tetragonal SnPd14Sb in P4/mmm, No. 123, neutral Sn(Pd) center (site 4 of 5), 32-atom supercell
functional: LDA
electronic density of states near the Fermi level (within about 0.4 eV): 0.848 states/eV per atom

O1-nickel(IV) oxide in P-3m1, No. 164, Cu(Ni) center, 1/9 substitution
functional: vdW-DF-cx
total spin magnetic moment of the cell: 1 μ_B
largest atomic spin magnetic moment: 0.374 μ_B

monoclinic Al2PdPt2Zr3Mg in Cm, No. 8, neutral Mg(Pt) center, 27-atom supercell, elemental reference states
functional: PBEsol
defect formation energy: 2.99 eV

tetragonal Pd4SrSi2 in P42/mnm, No. 136, (0 0 1) face, d_slab = 3.8 Å
functional: r2SCAN
specific surface energy: 1.31 J/m2

A15 V3Ge, Pd(Ge) center, 1/8 substitution
functional: HSE06
substitution energy: 1.05 eV

L12 TaIr3 in Pm-3m, Ag substituting for Ir, 1 in 24
functional: HSE06
remark: doubtful: it includes the strain energy of another functional's geometry
substitution energy: 2.71 eV

Sr2Ga2Ge in C2/m, (010) surface, 4.2 Å film
functional: PET-MAD-S 1.6 (machine-learned potential)
specific surface energy: 0.73 J/m2

orthorhombic In2Zn3Ge3N8 in Cmm2, No. 35, neutral V(In) center (site 2 of 2), 32-atom supercell
functional: r2SCAN
electronic density of states near the Fermi level (within about 0.4 eV): 0.230 states/eV per atom